non-crystalline SiO$_{2}$ with 4.1 surface OH groups per square nanometer, reaction O-H* + Ru(chd)(CO)3 → O-Ru(CO)3(chd·H)* (Ru(chd)(CO)3 = tricarbonyl(1,3-cyclohexadiene)ruthenium) at a full inhibitor layer of bis(dimethylamino)dimethylsilane (bound by SiMe2(NMe2)2 + H* → SiC4H12N* + C2H7N; 2.1 per nm²), less one molecule per cell,, 1.45 nm² surface unit cell
functional: rev-vdW-DF2//r2SCAN+rVV10
remark: not checked against measurements; one patch of a glass that a learned potential made; the reference layer relaxed to a lower form; the slab has a lower form
reaction energy before product desorption, relative to the separated reactants: 0.05 eV

gaseous Ru(C2H4)(CO)4, name: tetracarbonyl(ethylene)ruthenium
functional: ωB97M-V//ωB97X-D3(BJ)
remark: not checked against measurements
vertical IE: 8.26 eV
adiabatic IE: 7.37 eV
EA_ad: 0.44 eV
vertical photodetachment energy of the anion: 1.58 eV